Simulation summary

Compound  System  Method  Remark  Bader charge of W (ground state) [e]  Bader charge of W (with the core hole, counting its charge) [e]
pristine tungsten (110) substrate  surface W atom (bonded to 10 W, and to F of the adsorbate; level with the adsorbate-free surface's top heavy atom; one of 4 alike) beside reacted XeF2 (split into Xe (on W) and 2 × F (on W)), surface coverage 0.88 nm⁻²  r2SCAN on r2SCAN+rVV10 geometries  other products may be lower  0.23  -0.30